r²SCAN+rVV10 gives CsInGa2I8 (No. 148) a nearest neighbours (Ga–I) of 2.55 Å, a nearest neighbours (In–I) of 3.44 Å and a nearest neighbours (Cs–I) of 4.04 Å.